Calculated properties

Task: estimate the r2SCAN + SOC result for V14WFe (Cmmm).
Answer: magnetocrystalline anisotropy K 0.24 MJ/m³, magnetic anisotropy energy (MAE) 0.079 meV per magnetic atom and spin magnetization 0.11 T

Task: estimate the r2SCAN+rVV10 shifted to the HSE06 gap result for C14H15BrN2O (P21).
Answer: threshold energy for direct absorption of 1 per micrometer 5.05 eV, calculated blueshift of the absorption onset from the bandgap 0.01 eV, threshold energy for direct absorption of 10 per micrometer 5.25 eV, direct-transition absorption coefficient α(589 nm) 0.00 per μm and photovoltaic efficiency limit of a 0.5 μm film from direct optical transitions 0.0 %

Task: estimate the r²SCAN result for CaAgAu2Zn2 (P-3m1).
Answer: average QTAIM atomic volume of Ca 13.8 Å³, average QTAIM atomic volume of Ag 17.9 Å³, average QTAIM atomic volume of Au 26.7 Å³ and average QTAIM atomic volume of Zn 14.8 Å³

Q: What does r²SCAN give for Ti8Ir2Ga (C2/m)?
A: The Fermi-level DOS projected onto Ti 3d orbitals (per eV per Ti atom) is 0.70, the Fermi-level DOS projected onto Ir 5d orbitals (per eV per Ir atom) is 0.14, the Fermi-level DOS projected onto Ga 4s orbitals (per eV per Ga atom) is 0.017 and the Fermi-level DOS projected onto Ga 4p orbitals (per eV per Ga atom) is 0.26.

Q: What does r²SCAN give for K2SbO2(PO4) (Pnma)?
A: The B0 is 46 GPa.

Q: What does r²SCAN give for SrAl2As2O7 (R32)?
A: The size of the Al NMR quadrupolar coupling CQ is 5.53 MHz, the highest ν_NQR(Al) is 1.66 MHz, the arsenic electric field gradient (Vzz) is -26.3 ×10²¹ V/m², the EFG asymmetry parameter η at the As site is 0.00, the size of the As NMR quadrupolar coupling CQ is 197 MHz and the highest ν_NQR(As) is 98.7 MHz.

Q: What does r²SCAN give for HfPd2Au4 (C2/m)?
A: The Fermi-level DOS projected onto Hf 5d orbitals (per eV per Hf atom) is 0.28, the Fermi-level DOS projected onto Pd 4d orbitals (per eV per Pd atom) is 0.10 and the Fermi-level DOS projected onto Au 5d orbitals (per eV per Au atom) is 0.059.

Task: estimate the r2SCAN+rVV10 shifted to the HSE06 gap result for Sr(H2PO4)2 (P1).
Answer: threshold energy for direct absorption of 1 per micrometer 8.31 eV, calculated blueshift of the absorption onset from the bandgap 0.71 eV, threshold energy for direct absorption of 10 per micrometer 9.39 eV, direct-transition absorption coefficient α(589 nm) 0.00 per μm and photovoltaic efficiency limit of a 0.5 μm film from direct optical transitions 0.0 %

Q: What does r2SCAN+U shifted to the HSE06 gap give for Ca2WMoO6 (C2/m)?
A: The refractive index at 589 nm in a direction 19° from the a axis is 2.40, the real part of the refractive index for E ∥ b at 589 nm is 2.45 and the 589 nm refractive index for polarization 55° off the c-axis is 2.49.

Q: What does r2SCAN+U give for Tl2ZnFeF6 (Immm)?
A: The average QTAIM atomic volume of Tl is 24.4 Å³, the average QTAIM atomic volume of Zn is 8.5 Å³, the average QTAIM atomic volume of Fe is 9.4 Å³ and the average QTAIM atomic volume of F is 12.8 Å³.

Task: estimate the HSE result for KGdTe4 (P4/nbm).
Answer: calculated direct gap Eg^dir 0.89 eV and calculated Eg^SOC 0.68 eV

Task: estimate the r2SCAN+U result for Co2(SO4)3 (P-1).
Answer: me* (DOS) 16 m₀, effective DOS Nc (T = 300 K) 1.6e+21 per cm³, energy offset of the next same-spin conduction band 0.10 eV, effective mass of holes 14 m₀, density-of-states mass md* for holes 12 m₀ and effective density of states for holes at T = 300 K 1e+21 per cm³